Calculated properties

| Compound | Theory | Remark | Result |
|---|---|---|---|
| amorphous Si32.9Al9.3O13.9N43.9 | r2SCAN+rVV10 | a learned potential made the glass | density 2.994 g/cm³; elastic modulus 222 GPa; mean cation coordination number 4.06; average nearest-neighbor bond length 1.755 Å; ΔEf -1.54 eV per atom |
| amorphous germanium-antimony-tellurium-sulfur (16 at.% Ge, 19 at.% Sb, 22 at.% Te and 43 at.% S) | r2SCAN+rVV10 | a learned potential made the glass | density 4.179 g/cm³; elastic modulus 18.7 GPa; average coordination number Z 2.55; average nearest-neighbor bond length 2.479 Å; ΔEf -0.162 eV per atom |
| amorphous Hf64Si36 oxynitride with 44% N | r2SCAN+rVV10 | a learned potential made the glass | density 7.650 g/cm³; elastic modulus 156 GPa; mean cation coordination number 5.27; average nearest-neighbor bond length 2.021 Å; ΔEf -2.53 eV per atom |
| amorphous Zr8HfP | r²SCAN | a learned potential made the glass | density 7.083 g/cm³; average coordination number Z 12.0; average nearest-neighbor bond length 3.148 Å; ΔEf -0.214 eV per atom |